Simulation summary

Formula; Case; Method; Remark; Overall energy barrier including desorption (largest rise from any state to a subsequent one) [eV]
α-cristobalite SiO2(101) with 4.9 single silanols per nm²; reaction O-H* + LaCp3 → O-La(C5H5)2* + CpH (first ligand exchange), 1.63 nm² cell; RPBE//r2SCAN+rVV10; "r2SCAN+rVV10 missed its lab check on barriers; the path ends above the lowest product, and the step's own rise may be far lower"; 0.73